HSE06 hybrid DFT gives the Zr₂MgN(112̄0) surface [R3m] (4.9 Å film) (remark: doubtful: it includes the strain energy of another functional's geometry) a γ_surf of 1.71 J/m².